Calculated properties

crystal, symmetry, method, result
tetragonal CaAg₂P₂, "I4/mmm, No. 139", r²SCAN, electric field gradient Vzz at P 9.12 ×10²¹ V/m²; EFG asymmetry parameter η at the P site 0.00
monoclinic FrRbSnO₃, "C2/c, No. 15", r²SCAN, electric field gradient Vzz at Sn 10.3 ×10²¹ V/m²; EFG asymmetry parameter η at the Sn site 0.95
monoclinic KTl₂CrCl₆, "P2₁/c, No. 14", r2SCAN+U+rVV10, electric field gradient Vzz at K 0.96 ×10²¹ V/m²; EFG asymmetry parameter η at the K site 0.39; size of the K NMR quadrupolar coupling CQ 1.40 MHz; highest nuclear quadrupole resonance frequency of potassium 0.720 MHz; electric field gradient Vzz at Tl -3.51 ×10²¹ V/m²; EFG asymmetry parameter η at the Tl site 0.33
trigonal KAgIrF₆, "P312, No. 149", r²SCAN, electric field gradient Vzz at F 15.8 ×10²¹ V/m²; EFG asymmetry parameter η at the F site 0.33
orthorhombic CaZn₃In, "Cmme, No. 67", r²SCAN, electric field gradient Vzz at Ca 1.06 ×10²¹ V/m²; EFG asymmetry parameter η at the Ca site 0.18; size of the Ca NMR quadrupolar coupling CQ 1.05 MHz; highest nuclear quadrupole resonance frequency of calcium 0.224 MHz; electric field gradient Vzz at In -5.40 ×10²¹ V/m²; EFG asymmetry parameter η at the In site 0.43
monoclinic USnSe₃, "P2₁/m, No. 11", r2SCAN+rVV10, electric field gradient Vzz at Sn -8.55 ×10²¹ V/m²; EFG asymmetry parameter η at the Sn site 0.11
orthorhombic ScWMo, "Imma, No. 74", r²SCAN, electric field gradient Vzz at Sc 0.27 ×10²¹ V/m²; EFG asymmetry parameter η at the Sc site 0.98; size of the Sc NMR quadrupolar coupling CQ 1.44 MHz; highest nuclear quadrupole resonance frequency of scandium 0.277 MHz; electric field gradient Vzz at W -14.4 ×10²¹ V/m²; EFG asymmetry parameter η at the W site 0.10
trigonal NaMgTeI, "P3m1, No. 156", r2SCAN+rVV10, electric field gradient Vzz at Na -0.034 ×10²¹ V/m²; EFG asymmetry parameter η at the Na site 0.00; size of the Na NMR quadrupolar coupling CQ 0.084 MHz; highest nuclear quadrupole resonance frequency of sodium 0.042 MHz; electric field gradient Vzz at Mg 0.111 ×10²¹ V/m²; EFG asymmetry parameter η at the Mg site 0.00
CsCuF6, R-3m, r²SCAN, electric field gradient Vzz at Cs -4.54 ×10²¹ V/m²; EFG asymmetry parameter η at the Cs site 0.00; size of the Cs NMR quadrupolar coupling CQ 0.376 MHz; highest nuclear quadrupole resonance frequency of cesium 0.081 MHz; electric field gradient Vzz at Cu 0.23 ×10²¹ V/m²; EFG asymmetry parameter η at the Cu site 0.00
rhombohedral Sr₃Rh₂P, "R-3c, No. 167", r²SCAN, electric field gradient Vzz at Sr 8.12 ×10²¹ V/m²; EFG asymmetry parameter η at the Sr site 0.12; size of the Sr NMR quadrupolar coupling CQ 59.9 MHz; highest nuclear quadrupole resonance frequency of strontium 9.97 MHz; electric field gradient Vzz at Rh -8.88 ×10²¹ V/m²; EFG asymmetry parameter η at the Rh site 0.00
trigonal CuNiGaF₆, "P-31c, No. 163", r2SCAN+U, electric field gradient Vzz at Cu -0.02 ×10²¹ V/m²; EFG asymmetry parameter η at the Cu site 0.00; size of the Cu NMR quadrupolar coupling CQ 0.105 MHz; highest nuclear quadrupole resonance frequency of copper 0.053 MHz; electric field gradient Vzz at Ni 0.38 ×10²¹ V/m²; EFG asymmetry parameter η at the Ni site 0.00
rhombohedral Cs₃U₃SnS₈, "R-3m, No. 166", r2SCAN+rVV10, electric field gradient Vzz at Cs -13.0 ×10²¹ V/m²; EFG asymmetry parameter η at the Cs site 0.71; size of the Cs NMR quadrupolar coupling CQ 1.08 MHz; highest nuclear quadrupole resonance frequency of cesium 0.219 MHz; electric field gradient Vzz at Sn -1.00 ×10²¹ V/m²; EFG asymmetry parameter η at the Sn site 0.00
trigonal LiCdRuF₆, "P-31c, No. 163", r²SCAN, electric field gradient Vzz at Li -0.032 ×10²¹ V/m²; EFG asymmetry parameter η at the Li site 0.00; size of the Li NMR quadrupolar coupling CQ 0.031 MHz; highest nuclear quadrupole resonance frequency of lithium 0.015 MHz; electric field gradient Vzz at Cd -1.49 ×10²¹ V/m²; EFG asymmetry parameter η at the Cd site 0.00
trigonal Ti₆O, "P-31c, No. 163", r²SCAN, electric field gradient Vzz at Ti -2.63 ×10²¹ V/m²; EFG asymmetry parameter η at the Ti site 0.39; size of the Ti NMR quadrupolar coupling CQ 15.7 MHz; highest nuclear quadrupole resonance frequency of titanium 3.31 MHz; electric field gradient Vzz at O -0.18 ×10²¹ V/m²; EFG asymmetry parameter η at the O site 0.00
orthorhombic BaCa₂Zn₄, "Immm, No. 71", r²SCAN, electric field gradient Vzz at Ba 6.80 ×10²¹ V/m²; EFG asymmetry parameter η at the Ba site 0.44; size of the Ba NMR quadrupolar coupling CQ 38.8 MHz; highest nuclear quadrupole resonance frequency of barium 20.0 MHz; electric field gradient Vzz at Ca 0.73 ×10²¹ V/m²; EFG asymmetry parameter η at the Ca site 0.53
Ca2PdGe2, C2/m, r²SCAN, electric field gradient Vzz at Pd 6.27 ×10²¹ V/m²; EFG asymmetry parameter η at the Pd site 0.35; size of the Pd NMR quadrupolar coupling CQ 100 MHz; highest nuclear quadrupole resonance frequency of palladium 29.3 MHz
monoclinic Ag₄TeCl₂, "Cc, No. 9", r2SCAN+rVV10, electric field gradient Vzz at Te 14.6 ×10²¹ V/m²; EFG asymmetry parameter η at the Te site 0.96
scheelite yttrium lithium fluoride, -, r²SCAN, electric field gradient Vzz at Li 0.111 ×10²¹ V/m²; EFG asymmetry parameter η at the Li site 0.00; size of the Li NMR quadrupolar coupling CQ 0.108 MHz; highest nuclear quadrupole resonance frequency of lithium 0.054 MHz; electric field gradient Vzz at Y -3.01 ×10²¹ V/m²; EFG asymmetry parameter η at the Y site 0.00
orthorhombic Sc₅Rh₂Al₄, "Pbam, No. 55", r²SCAN, electric field gradient Vzz at Rh 11.0 ×10²¹ V/m²; EFG asymmetry parameter η at the Rh site 0.92
orthorhombic Ni₈PtGe₂, "Immm, No. 71", r²SCAN, electric field gradient Vzz at Ge -3.01 ×10²¹ V/m²; EFG asymmetry parameter η at the Ge site 0.27; size of the Ge NMR quadrupolar coupling CQ 14.2 MHz; highest nuclear quadrupole resonance frequency of germanium 2.36 MHz
orthorhombic Sr₃Pd₃Sn, "Cmcm, No. 63", r²SCAN, electric field gradient Vzz at Sn -3.48 ×10²¹ V/m²; EFG asymmetry parameter η at the Sn site 0.08
tetragonal Pt₅CdSb, "P4/mmm, No. 123", r²SCAN, electric field gradient Vzz at Cd 0.19 ×10²¹ V/m²; EFG asymmetry parameter η at the Cd site 0.00; electric field gradient Vzz at Sb -2.49 ×10²¹ V/m²; EFG asymmetry parameter η at the Sb site 0.00; size of the Sb NMR quadrupolar coupling CQ 32.7 MHz; highest nuclear quadrupole resonance frequency of antimony 9.82 MHz
tetragonal Ba₂AgZn₄Ga₃, "P-4m2, No. 115", r²SCAN, electric field gradient Vzz at Ba -3.74 ×10²¹ V/m²; EFG asymmetry parameter η at the Ba site 0.13; size of the Ba NMR quadrupolar coupling CQ 21.4 MHz; highest nuclear quadrupole resonance frequency of barium 10.7 MHz; electric field gradient Vzz at Ag 11.4 ×10²¹ V/m²; EFG asymmetry parameter η at the Ag site 0.00
orthorhombic K₇NbP₄, "Pmn2₁, No. 31", r2SCAN+rVV10, electric field gradient Vzz at Nb 1.31 ×10²¹ V/m²; EFG asymmetry parameter η at the Nb site 0.42; size of the Nb NMR quadrupolar coupling CQ 10.1 MHz; highest nuclear quadrupole resonance frequency of niobium 1.66 MHz